Simulation summary

| crystal | case | functional | remark | result |
|---|---|---|---|---|
| amorphous multicomponent oxide with In, Ga and Zn cations in a mole ratio of 1:4:1 | O atom (bonded to 1 In and 2 Ga; 2.95 Å from the defect) at an O vacancy (charge +2; the missing O was bonded to 3 Ga; nearest metals Ga at 2.4 Å, Ga at 2.7 Å, Ga at 2.9 Å, Ga at 3.3 Å and Ga at 3.5 Å) | HSE06 on r2SCAN geometries | such values missed their lab check; a learned potential made the glass | quadrupole coupling C_Q of ¹⁷O 5.44 MHz |
| a-InZnO (In:Zn = 2:1) | O atom (bonded to 4 Zn; 2.91 Å from the defect) at interstitial H (charge -1; as H on metal; nearest metals In at 1.8 Å, Zn at 2.2 Å, Zn at 2.5 Å, In at 2.7 Å and In at 3.0 Å) | HSE06 on r2SCAN geometries | such values missed their lab check; a learned potential made the glass; usually not the lowest form at this charge; includes a lasting rearrangement of the glass | quadrupole coupling C_Q of ¹⁷O -1.70 MHz |
| amorphous multicomponent oxide with In, Ga and Zn cations in a mole ratio of 10:1:1 | O atom (bonded to 3 In; 3.89 Å from the defect) at interstitial H (charge -1; as a hydroxyl; nearest metals In at 2.5 Å, In at 2.7 Å, In at 2.8 Å, Ga at 2.8 Å and Ga at 2.9 Å) | LAK on r2SCAN geometries | such values missed their lab check; a learned potential made the glass; it may ionize in a larger cell; metals trap two of the electrons, and in HSE06 such forms are almost never as stable as charge +1 | quadrupole coupling C_Q of ¹⁷O 3.64 MHz |
| amorphous multicomponent oxide with In, Ga and Zn cations in a mole ratio of 2:3:1 | O atom (bonded to 2 In, 1 Ga and 1 Zn at 1.89 to 2.33 Å), pristine, quenched model 3 | DFT (r2SCAN) | such values missed their lab check; a learned potential made the glass | quadrupole coupling C_Q of ¹⁷O 3.03 MHz; field-gradient asymmetry η 0.11 |